First-principles data

compound & symmetry & case & theory & remark & result & measured \\
\hline
orthorhombic SrSnO3 & Pnma & (001) surface, 8.7 Å film & PBE+D3 & - & calculated band gap 1.01 eV & bulk SrSnO3 (Pnma): band gap = 4.0 eV (approximate value) \\
SnBi & - & (001) thin film, approximately 10 Å thick & DFT (PBEsol) & - & lattice constant a 6.383 angstrom; b-axis length 11.08 angstrom; average nearest-neighbor distance 3.076 angstrom; thickness t measured between outermost atomic centres 7.651 angstrom & - \\
Cd3Zn2S4Te & Cm & Mn substituting for Zn (next to 1 S and 3 Te), 1 in 6 & PET-OMat-S (machine-learned potential) & - & substitution energy 0.66 eV & - \\
Mg$_{2}$GaAl$_{3}$O$_{8}$ & C2/m, monoclinic & In$_{\mathrm{Mg}}$, 1 in every 4 substituted & LAK & doubtful: it includes the strain energy of another functional's geometry & substitution energy 6.53 eV & - \\
TaNbW12 & Cmmm & - & DFT (PBE) & - & mixing energy relative to NbW$_{6}$ and TaW$_{6}$ in the Fmmm structure -0.260 meV per atom & - \\
Sr$_{2}$HfTiO$_{6}$ & I4/m, tetragonal & N$_{\mathrm{O}}$ (4-fold site), 1 in every 24 substituted & DFT (PBE) & - & lattice constant a 5.671 angstrom; lattice constant c 8.133 angstrom; mean distance between the dopant and its 2 nearest neighbours 2.077 angstrom; relative change in volume per atom 0.575 % & - \\
Ga$_4$InAlP$_3$As$_3$ & #1 & - & DFT (PBE) & - & volume per atom 23.3 Å^3/atom & - \\
HfZrCN & R3m, rhombohedral & Pb$_{\mathrm{Zr}}$, 6.25% Pb-doped & r2SCAN meta-GGA & - & near-Fermi-level density of states (DOS, window half-width ≈ 0.4 eV) 0.170 states/eV per atom & - \\
(1 0 0) BCT-ZnO surface & - & slab thickness = 8.3 Å & HSE06@PBE & - & calculated minimum direct band gap 2.878 eV & bulk ZnO (P63mc): band gap = 3.2 eV (bulk) \\
ZnCdSe$_{2}$ & P-4m2, tetragonal & - & MACE-MPA-0+D3(BJ) (machine-learned potential) & - & G$_{H}$ 13.10 GPa; Young's modulus (Voigt–Reuss–Hill average) 33.39 GPa & - \\
(1 0 0) Sb$_{2}$Te$_{3}$ surface & Immm, orthorhombic & slab thickness = 8.6 Å & DFT (PBE) & - & calculated band gap 0.00 eV & bulk Sb2Te3 (R-3m): band gap = 0.3 eV (300 K) \\
NbMoS$_{2}$Se$_{2}$ & P-6m2, hexagonal & Mo$_{\mathrm{Nb}}^{×}$, 24-atom host supercell & GFN1-xTB (tight binding) & - & near-Fermi-level density of states (DOS, window half-width ≈ 0.4 eV) 0.480 states/eV per atom & - \\